formula & symmetry & theory & remark & result \\
\hline
PbAl$_{2}$O$_{4}$ & Ama2, orthorhombic & DFT (r2SCAN) & signs depend on the cell's orientation & second-harmonic coefficient (d33) 3.35 pm/V; second-harmonic coefficient (d32) -0.90 pm/V; second-harmonic coefficient (d31) 0.29 pm/V \\
Mg$_{2}$GaSbN$_{4}$ & Pmn2$_{1}$, orthorhombic & DFT (r2SCAN) & signs depend on the cell's orientation & second-harmonic coefficient (d32) 2.02 pm/V; second-harmonic coefficient (d33) 0.07 pm/V; second-harmonic coefficient (d31) 0.02 pm/V \\